crystal & space group & system & theory & remark & result \\
\hline
Hf2S2SeTe & Pm & sheet, 2 layers & rev-vdW-DF2 & doubtful & vacuum work function 5.1 eV \\
3R-MoSSe & R3m, no. 160 & 2D slab, layer count 3 & DFT (LDA) & doubtful & electron affinity χ 5.7 eV \\